Simulation summary

DFT (r2SCAN) predicts that the (116) surface of RbCuMnSe2 (space group I-4m2) has a γ_surf of 0.44 J m-2.

r²SCAN+rVV10 predicts that the (10-17) surface of rhombohedral La2SSn (space group R-3m) has a γ_surf of 0.90 J m-2.

DFT (r2SCAN) predicts that the (110) surface of cubic Co3O12RbRu4 (space group Im-3) has a γ_surf of 1.28 J m-2.

DFT (r2SCAN) predicts that the (114) surface of tetragonal Fe7Ge (space group I4/mmm) has a γ_surf of 2.08 J m-2.